Simulation summary

| Formula | Space group | Method | Remark | Mixing enthalpy with respect to I4/mmm IrAu2Zn5 and I4/mmm RhAu2Zn5 [meV per atom] |
|---|---|---|---|---|
| Au4IrRhZn10 | #65 | r²SCAN | doubtful: it includes the strain energy of another functional's geometry | 0.289 |